1. polar orthorhombic (Pca21) ZrO2 with Si on 6.25% of the cation sites and Ce on 6.25% of the cation sites, zero stress, one Zr28Si2Ce2O64 special quasirandom structure (SQS): r²SCAN+rVV10 ECN of O 3.1, mean bond length around O 2.096 angstrom
2. reaction Ru(dmbd)(CO)3* → Ru(CH3C(CH)C(CH2)CH3)(CO)3* + H* on Ru(0001) precovered with 10.1 H per nm², 1.59 nm² cell, dmbd: 2,3-dimethylbutadiene: harmonic transition-state theory on rev-vdW-DF2 (remark: this method missed its lab check on clean surfaces' barriers; the search may have missed a lower arrangement of the layer; may be too fast, as any rise to the separated fragments isn't counted) log10(k1/s⁻¹), forward step, T = 200 °C 7.8, log10(k1/s⁻¹), forward step, T = 300 °C 8.8, log10(k1/s⁻¹), forward step, T = 400 °C 9.5, log10 γ (reaction probability per gas-phase collision with the surface, no blocking by the layer, 300 °C) 0.0